Computed values

[r2SCAN+rVV10//rev-vdW-DF2] reaction Al(dmap)I2* → Al(dmap)I* + I* on Al/Ni-terminated NiAl(110), dmap: 1-dimethylamino-2-propoxide (remark: the same calculation in rev-vdW-DF2 missed its lab check; a bond is so stretched that an adsorbate may be little more than its pieces; the barrier may be far too high, as the path may not begin at the reactant's lowest pose; the path may not begin at the reactant's pose; no saddle was found on the path): energy barrier of the proposed pathway from the adsorbed reactant = 0.86 eV